Computed values

DFT-r2SCAN predicts that ZrTiBi (space group P4/nmm, No. 129) has a net moment of 0.00 μB per atom. DFT-r2SCAN predicts that Y3Ir2Si2 (space group Cmcm, No. 63) has a states at the Fermi level of 0.46 per eV per atom.